DFT results

compound; case; theory; remark; isotropic component of the ¹⁷⁷Hf hyperfine tensor [MHz]; axial part (A∥ − A_iso)/2 of the ¹⁷⁷Hf hyperfine tensor [MHz]
monoclinic HfO₂; Sc dopant on a Hf site adjacent to a H interstitial defect (Sc_Hf–Hᵢ), charge -1, spin 1/2, about C1 symmetry, nucleus: Hf with 7 O at 2.09 to 2.24 Å and 1 H at 2.35 Å, with the most spin; DD-PBE0 on HSE06 geometries; "hardly checked against measurements for such a metal; this charge is never the stable one; the orbital term is left out, and may be large; the isotropic part lacks core polarization"; -20.8; 5.64